Calculated properties

solid Fe(C14H15)(C5Me5) (C14H15 has SMILES Cc1c2c(c(C)[c-]3cccc13)CCC2), P-1 phase, molecular solid, 2 formula units in each primitive cell / r2SCAN+rVV10//rev-vdW-DF2 (remark: the same calculation in rev-vdW-DF2 missed its lab check on differences between like compounds) / static-lattice sublimation energy: 142.2 kJ mol⁻¹ / sublimation enthalpy ΔH_sub at 298 K: 137.7 kJ mol⁻¹
polar orthorhombic (Pca21) HfO2 with Sr on 6.25% of the cation sites and Nb on 12.5% of the cation sites, fully relaxed Hf26Nb4Sr2O64 supercell, one special quasi-random structure / LDA / direction-averaged clamped-strain static permittivity: 24.6 / ε_11^S (static, a = long axis): 21.3 / b-axis static k value at fixed strain: 28.3 / low-frequency dielectric constant along [001], the polar axis, at constant strain: 24.2
ferroelectric SrBi2Ta2O9, P substituting for Bi (P_Bi), atoms exchanged with reservoirs of the pure elements / rev-vdW-DF2 with HSE06 band edges (remark: not checked against measurements) / formation energy with the Fermi level at midgap: -1.59 eV / lowest-formation-energy charge state at midgap: 2 e
interstitial H in amorphous In2O3 (in cells of 150 atoms), structure 2, 150 atoms per cell / HISS + transition-state theory with r2SCAN prefactors (remark: a learned potential made the glass; the activation energy is too high, to judge by measurements on In-Ga-Zn oxides) / log10 of the defect diffusion coefficient in cm²/s for charge state +1 at 100 °C: -20.6 / log10 of the defect diffusion coefficient in cm²/s for charge state +1 at 200 °C: -16.5 / log10 of the defect diffusion coefficient in cm²/s for charge state +1 at 300 °C: -13.9 / log10 of the defect diffusion coefficient in cm²/s for charge state +1 at 400 °C: -12.1